Simulation summary

Crystal  Symmetry  Case  Theory  Remark  Result
Sr2SnS4  #40  point defect V_S, site 4b at 0.25 0.07 0.81  HSE06  -  trap level E_t − E_v (2+/0) 1.32 eV; trap depth E_c − E_t (2+/0) 2.28 eV
(10-11)-oriented SrCa2P2 surface  #164  outermost layer Ca, subsurface P, from the bulk band edges  HSE06  -  conduction band minimum below the vacuum level 1.25 eV
ZnSiAsP  #24  point defect V_Zn  r2SCAN with HSE06 band edges  further charges may be stable  ZPL position for electron capture by a center of charge +2 1.34 eV; relaxation energy for electron capture in charge state +2 0.20 eV; mean phonon energy E_ph for capture of an electron by the +2 charge state 31 meV; Huang–Rhys factor S (lower bound, electron capture, q = +2) 6.5; classical electron capture barrier ΔE_b (initial charge +2) 1.61 eV; PL peak position for radiative electron capture by the +2 charge state 1.14 eV
β-Si3N4  P63/m  N vacancy, site 2c at 1/3 2/3 0.25  DD-RSH-CAM  further charges may be stable  trap level E_t − E_v (1+/0) 3.59 eV; trap depth E_c − E_t (1+/0) 3.33 eV; trap level E_t − E_v (0/1-) 4.00 eV; trap depth E_c − E_t (0/1-) 2.92 eV; trap level E_t − E_v (1-/2-) 6.02 eV; trap depth E_c − E_t (1-/2-) 0.90 eV
Ga3AlO6  R-3  N on O's site, site 18f at 0.0 0.3 0.38  HSE06  further charges may be stable  PL FWHM (300 K, electron capture, initial charge 0) 0.78 eV
PtV2Te6  #12  -  r2SCAN+rVV10  -  layer thickness between outermost atomic planes 3.67 angstrom; repeat distance per layer in the bulk 6.09 angstrom; closest atomic contact between neighboring layers 3.70 angstrom
tetragonal yttrium tantalate  #88  electron self-trapping  r2SCAN  -  E_trap 0.72 eV; level position below the CBM 1.72 eV; distortion energy E_dist 1.00 eV; barrier height for site-to-site hopping 0.32 eV
(001)-oriented Li2TaO3 surface  #71  outermost layer Li, subsurface O  r2SCAN  -  displacement of surface lithium atoms away from the middle of the slab -0.24 angstrom
B-Nb2O5  C2/c  S on O's site, site 8f at 0.11 0.45 0.97  r2SCAN with HSE06 band edges  further charges may be stable  zero-phonon line (ZPL) for hole capture at q = 0 2.13 eV; relaxation energy E_rel (hole capture, initial charge 0) 0.92 eV; mean phonon energy ħω for hole capture at q = 0 56 meV; lower bound to the Huang-Rhys S factor for hole capture at a centre in charge state 0 16.4; ΔE_b (classical, nonradiative hole capture, q = 0) 0.39 eV; luminescence band maximum for radiative capture of a hole by the defect with charge 0 1.21 eV
(10-10)-oriented NiAuIn2 surface  #164  outermost layer In, subsurface NiAu  r2SCAN  -  direction-averaged surface stress (tensile positive) -0.2 N/m
GaSb  F-43m  P migration by the interstitial mechanism, zinc-blende, charge -1  r2SCAN  The final single points moved r2SCAN's barrier by +0.25 eV, so it depends on the k-points, or on which electronic state a run finds  3D migration barrier 0.79 eV
MgInAlTe4  #82  point defect N_Te, in the growth that favours it most  r2SCAN+rVV10 with HSE06 band edges  further charges may be stable  formation energy in the 0 charge state with the Fermi level at the valence band maximum 3.96 eV; formation energy in the -1 charge state with the Fermi level at the valence band maximum 4.37 eV
Y6SeO12  #148  -  r2SCAN with HSE06 band edges  -  p-type limit of E_F − E_V 0.85 eV; n-type doping limit (E_CBM − E_F) 1.49 eV
CaB4 (calcium tetraboride)  #127  (110) face, outermost layer Ca2B2, subsurface B  r2SCAN  -  WF 3.11 eV
Tc2O3Cl4  #12  -  r2SCAN+rVV10  -  repeat distance per layer in the bulk 7.40 angstrom; closest atomic contact between neighboring layers 3.53 angstrom
Al2P2Se6  #146  -  r2SCAN+rVV10  -  layer exfoliation energy 17.8 meV Å⁻²; energy of exfoliation 64 meV per atom; exfoliation energy relative to a lower-energy bulk stacking 20.0 meV Å⁻²; work function difference ΔΦ between the two faces of the monolayer 0.45 eV
beta-ruthenium tetraphosphide  -  electron self-trapping  r2SCAN  no self-trapped carrier was found  E_trap 0.00 eV
(101)-oriented MoSi2-type Zr2Pd surface  #139  outermost layer Zr, subsurface Zr  r2SCAN  -  WF 3.47 eV
(112)-oriented tetragonal scheelite bismuth vanadate surface  -  outermost layer O, subsurface O  r2SCAN  -  E_CBM − E_SS (lowest unoccupied surface state) 0.14 eV; direction-averaged surface stress (tensile positive) 0.1 N/m
Ca5SeS4  #12  point defect N_Se  r2SCAN with HSE06 band edges  -  ZPL position for electron capture by a center of charge 0 2.01 eV; relaxation energy for electron capture in charge state 0 0.87 eV; mean phonon energy E_ph for capture of an electron by the 0 charge state 27 meV; Huang–Rhys factor S (lower bound, electron capture, q = 0) 32.3; classical electron capture barrier ΔE_b (initial charge 0) 0.38 eV; PL peak position for radiative electron capture by the 0 charge state 1.14 eV
AlN (aluminum nitride)  -  migration of the vanadium interstitial, +2 charge state, unpaired electrons: 3  r2SCAN  r2SCAN's barrier changed by +0.47 eV from the smaller supercell to the larger, so it may not be converged in the cell's size  migration barrier within the (0 0 1) plane 2.60 eV; activation barrier for 3D migration (upper bound) 2.89 eV
zinc-blende InP  F-43m  Sn on In's site next to a vacancy of P  HSE06  -  pairing energy (> 0 is attractive) for Sn_In^• + V_P^• -> (Sn_In–V_P)^•• 0.20 eV; pairing energy (> 0 is attractive) for Sn_In^• + V_P′ -> (Sn_In–V_P)^× 0.76 eV
(100)-oriented β-Sr2VO4 surface  -  outermost layer O, subsurface Sr, SrO, SrO, VO, O, O, VO, SrO, SrO, Sr, O and SrO2, from the bulk band edges  r2SCAN+U  The ionisation energy lies outside the usual range, so it may be wrong  E_vac − E_VBM 1.74 eV
columbite-type zinc metavanadate  -  vanadium on the Zn site, in the growth that favours it most  r2SCAN with HSE06 band edges  further charges may be stable  formation energy in the +3 charge state with the Fermi level at the valence band maximum -6.26 eV; formation energy in the +2 charge state with the Fermi level at the valence band maximum -4.30 eV; formation energy in the +1 charge state with the Fermi level at the valence band maximum -2.07 eV; formation energy in the 0 charge state with the Fermi level at the valence band maximum 0.52 eV; formation energy in the -1 charge state with the Fermi level at the valence band maximum 3.47 eV; formation energy in the -3 charge state with the Fermi level at the valence band maximum 9.79 eV